DFT results

r2SCAN+U predicts that Mg14CoVO16 (space group P4/mmm) (remark: without LO-TO splitting) has an ω_max(Γ) of 636 1/cm.
HSE06+SOC predicts that hole carriers in TeSe5 (space group C2) has a thermopower at 600 K for a doping level of 1e+18 cm⁻³ of 670 uV/K, a thermopower at 600 K for a doping level of 1e+19 cm⁻³ of 472 uV/K, a thermopower at 600 K for a doping level of 1e+20 cm⁻³ of 276 uV/K and a thermopower at 600 K for a doping level of 1e+21 cm⁻³ of 89 uV/K.